First-principles data

## methylated amorphous SiO2 (a model of SiOCH), with 2.8 Si-CH3 and 1.4 OH per nm², tetraisopropoxohafnium adsorbed, 1.45 nm² cell
transition-state theory on r2SCAN+rVV10 results
remark: not checked against measurements; one patch of a glass that a learned potential made; the slab may have a lower form
Arrhenius activation energy of molecular desorption at 250 °C: 1.29 eV
log10 A (s⁻¹), molecular desorption, 250 °C: 22.0
common logarithm of k_des in s⁻¹ for the molecularly adsorbed species leaving intact at 150 °C: 6.6
common logarithm of k_des in s⁻¹ for the molecularly adsorbed species leaving intact at 250 °C: 9.5
common logarithm of k_des in s⁻¹ for the molecularly adsorbed species leaving intact at 350 °C: 11.5
common logarithm of k_des in s⁻¹ for the molecularly adsorbed species leaving intact at 450 °C: 12.9